First-principles data

At the G0W0@r2SCAN (with r2SCAN's spin-orbit coupling added) level, RbAu in Pm-3m shows a smallest direct bandgap in single-shot GW (G₀W₀) with spin–orbit effects of 2.33 eV and a theoretical difference between the direct and fundamental band gaps (G0W0+SOC) of 1.02 eV.

At the Boltzmann equation in PET-MAD, on a structure that the potential relaxed and DFT didn't level, La2NBrCl2 in Ima2 (temperature: 300) shows a ratio of coherences' conductivity κC to total lattice thermal conductivity at 300 K (Boltzmann equation, machine-learned force field) of 19 %, a four-phonon scattering fraction for heat-carrying phonons at 300 K (BTE, MLIP) of 12 % and a cutoff MFP giving half of the total lattice thermal conductivity at 300 K by the BTE with a machine-learned force field of 3.0 nm.

At the r2SCAN+rVV10 level, Rb2TeS4 in C2/m shows a theoretical lowest direct bandgap of 1.89 eV.

At the r2SCAN+rVV10 level, CaAcN2H in R3m shows an enthalpy of formation of -1.09 eV per atom.

According to DFT (r2SCAN), NaWO3 in Im-3 has an rms Fermi velocity of 8.12 10⁵ m/s.

At the r2SCAN+rVV10 level, KSc(SO4)2 in P-3 shows an enthalpy of formation of -2.25 eV per atom.

According to DD-r2SCANH with spin-orbit coupling, KTlCl2 in P4/mmm has a theoretical band-gap energy of 4.18 eV.

According to r2SCAN+rVV10, KGe5P7 in Pmc21 has a volume per atom of 26.1 A^3/atom.

At the DFT-PBEsol level, Ac3InN in Pm-3m shows a smallest principal value of the phonon-limited resistivity tensor at 300 K of 35.37 uOhm cm, a maximum-to-minimum directional resistivity ratio of 1.00, a phonon-limited electrical resistivity at 77 K from the Ziman formula of 6.75 uOhm cm, a phonon-limited temperature coefficient of resistivity α (300 K) of 0.36 % per K, a Drude relaxation time at 300 K of 10.8 fs and a DFT-PBEsol intraband plasma frequency of 3.59 eV.

At the DFT (r2SCAN) level, KAcSnS4 in P21 shows a density of 4.02 g/cm³ and a cohesive energy of 4.26 eV per atom.

At the DFT (r2SCAN) level, MgB2O4 in R-3 shows a volume per atom of 8.3 A^3/atom.

According to r2SCAN+rVV10, AgScS2 in P3m1 has a volume per atom of 20.6 A^3/atom.

At the hybrid DFT (HSE06) level, Sr2CaCl6 in P-62m shows a theoretical lowest direct bandgap of 5.89 eV.

According to hybrid DFT (HSE06), LiTm2PS2 in R3m (remark: 4f levels left out) has a theoretical lowest direct bandgap of 1.85 eV.

At the DFT (r2SCAN) level, MgHg2ZnS4 in P2221 shows a volume per atom of 23.4 A^3/atom.

According to hybrid DFT (HSE06), Al(SeH)Se in Pma2 has a theoretical lowest direct bandgap of 4.14 eV.

At the r2SCAN+rVV10 level, CaMn2As2 in P-3m1 shows an enthalpy of formation of -0.91 eV per atom.

At the DFT (r2SCAN) level, LuCuSeS in P3m1 shows an effective mass of electrons of 0.68 m_e.

According to DFT (r2SCAN), NiZrSe2 in P3m1 has an enthalpy of formation of -1.11 eV per atom.

At the anisotropic Eliashberg theory in PBEsol level, LuNb3H8 in Pm-3m shows a Tc (aniso. Eliashberg) of 0.6 K.

According to DFT (r2SCAN), ZnGa3Sb3Te in Pmm2 has a density of 5.52 g/cm³, a ΔE vs. competing phases of 29 meV/atom and a cohesive energy of 2.78 eV per atom.

According to DFT (r2SCAN), Ag4TeSeS6 in Cm has a theoretical lowest direct bandgap of 0.94 eV.

According to DFT (r2SCAN), garnet-type Cd3Sc2Ge3O12 has a high-frequency relative permittivity of 3.97, a min. optical phonon freq. (Γ point) of 61 cm⁻¹, a maximum phonon frequency ω_max at Γ (with NAC) of 827 cm⁻¹ and an average frequency of the IR-active modes of 117 cm⁻¹.

According to DFT (r2SCAN), SrPb2N2 in P-3m1 has an enthalpy of formation of -0.25 eV per atom.